Calculations on Sc2Rh3Au3 (space group Pmmm) with DFT (r2SCAN) yield a Fermi-level DOS projected onto Sc 3d orbitals (per eV per Sc atom) of 0.38, a Fermi-level DOS projected onto Rh 4d orbitals (per eV per Rh atom) of 1.38 and a Fermi-level DOS projected onto Au 5d orbitals (per eV per Au atom) of 0.24. Calculations on EuSe (space group Pm-3m) with r2SCAN+rVV10 yield a Fermi-level DOS projected onto Eu 5d orbitals (per eV per Eu atom) of 0.071, a Fermi-level DOS projected onto Eu 4f orbitals (per eV per Eu atom) of 0.35 and a Fermi-level DOS projected onto Se 4p orbitals (per eV per Se atom) of 0.046. With DFT (r2SCAN), we obtain for La3MnIn3Ge2 (space group P-62m) a Fermi-level DOS projected onto La 5d orbitals (per eV per La atom) of 0.54, a Fermi-level DOS projected onto La 4f orbitals (per eV per La atom) of 0.043, a Fermi-level DOS projected onto Mn 3d orbitals (per eV per Mn atom) of 0.47, a Fermi-level DOS projected onto In 5s orbitals (per eV per In atom) of 0.027, a Fermi-level DOS projected onto In 5p orbitals (per eV per In atom) of 0.13 and a Fermi-level DOS projected onto Ge 4s orbitals (per eV per Ge atom) of 0.010. Calculations on Sc4In5Al2 (space group P2/m) with DFT (r2SCAN) yield a Fermi-level DOS projected onto Sc 3d orbitals (per eV per Sc atom) of 0.76, a Fermi-level DOS projected onto In 5s orbitals (per eV per In atom) of 0.023, a Fermi-level DOS projected onto In 5p orbitals (per eV per In atom) of 0.25 and a Fermi-level DOS projected onto Al 3p orbitals (per eV per Al atom) of 0.17. With DFT (r2SCAN), we obtain for La2Pd5Ga3 (space group Ibam) a Fermi-level DOS projected onto La 5d orbitals (per eV per La atom) of 0.66, a Fermi-level DOS projected onto La 4f orbitals (per eV per La atom) of 0.086, a Fermi-level DOS projected onto Pd 4d orbitals (per eV per Pd atom) of 0.26, a Fermi-level DOS projected onto Ga 4s orbitals (per eV per Ga atom) of 0.059 and a Fermi-level DOS projected onto Ga 4p orbitals (per eV per Ga atom) of 0.61. Calculations on Ba3Zn2Ga9 (space group Immm) with DFT (r2SCAN) yield a Fermi-level DOS projected onto Ba 5d orbitals (per eV per Ba atom) of 0.43, a Fermi-level DOS projected onto Zn 3d orbitals (per eV per Zn atom) of 0.009, a Fermi-level DOS projected onto Ga 4s orbitals (per eV per Ga atom) of 0.075 and a Fermi-level DOS projected onto Ga 4p orbitals (per eV per Ga atom) of 0.31. With DFT (r2SCAN), we obtain for MnNi6Ga5 (space group Cmmm) a Fermi-level DOS projected onto Mn 3d orbitals (per eV per Mn atom) of 0.30, a Fermi-level DOS projected onto Ni 3d orbitals (per eV per Ni atom) of 0.52, a Fermi-level DOS projected onto Ga 4s orbitals (per eV per Ga atom) of 0.052 and a Fermi-level DOS projected onto Ga 4p orbitals (per eV per Ga atom) of 0.25. Calculations on Ca9In3O2 (space group C2/m) with DFT (r2SCAN) yield a Fermi-level DOS projected onto Ca 3d orbitals (per eV per Ca atom) of 0.24, a Fermi-level DOS projected onto In 5s orbitals (per eV per In atom) of 0.006, a Fermi-level DOS projected onto In 5p orbitals (per eV per In atom) of 0.71 and a Fermi-level DOS projected onto O 2p orbitals (per eV per O atom) of 0.003.